- amorphous SiO<sub>2</sub> surface with an OH density of 4.1 nm⁻², reaction O-H* + ZrCp(NMe2)3 → O-Zr(NMe2)3* + CpH (ZrCp(NMe2)3 = (cyclopentadienyl)tris(dimethylamido)zirconium), 1.45 nm² supercell: r2SCAN+rVV10 (remark: this method missed its lab check on barriers; a lower path may exist; one patch of a glass that a learned potential made; the saddle may be that of another motion; the slab has a lower form) activation barrier (from the adsorbed state) 1.33 eV, transition-state energy (relative to the separated reactants) -0.04 eV
- dimerized Si(100)-(2×1) surface saturated with one H atom per dimer atom, reaction Si-H* + Mo(cht)(CO)3 → Si-Mo(CO)3(cht·H)* (Mo(cht)(CO)3 = tricarbonyl(cycloheptatriene)molybdenum), 1.18 nm² supercell: HSE06-D3(BJ)//r2SCAN+rVV10 (remark: r2SCAN+rVV10 missed its lab check on barriers) activation barrier (from the adsorbed state) 1.02 eV, transition-state energy (relative to the separated reactants) 0.35 eV